Calculations on monoclinic Ti$_{6}$C$_{5}$ (#12) with DFT-r2SCAN yield a compression modulus of 215 GPa.
With DFT-r2SCAN, we obtain for the (10-11) surface of Sc4ZrNb3Al6 (P6mm) a surface energy σ of 1.8 J/m2.
With DFT-PBEsol, we obtain for the (11-1) surface of Ti3Al7 (C2/m) a surface energy σ of 1.4 J/m2.
With DFT-r2SCAN, we obtain for the (111) surface of Ni6IrSb (Fm-3m) (remark: on the Ni3Ir side of (111), next to Ir) an energy barrier for dissociating gaseous CH$_{4}$ on the surface (r²SCAN) of 0.58 eV and a r2SCAN transition-state energy for CH$_{4}$ dissociation of 0.58 eV.
Calculations on the (11-22) surface of BaSiTeO6 (P312) with band alignment in G0W0 (on r2SCAN's bands) (remark: about 0.5 eV more on a face of like energy) yield an ionisation potential of the most stable crystal face from one-shot GW of 8.69 eV and an EA (G0W0, most stable surface) of 2.26 eV.
Calculations on tetragonal Ca$_{3}$Hf$_{5}$C$_{5}$O$_{3}$ (#129) with DFT-r2SCAN yield a compression modulus of 181 GPa.
Calculations on rhombohedral CaLaGaGeTe$_{2}$ (#166) with DFT-r2SCAN yield a net spin moment of 0.0 Bohr magnetons per atom.
With r2SCAN+rVV10, we obtain for the monoclinic RbSiF$_{5}$(110) surface (#14) a surface energy σ of 0.3 J/m2.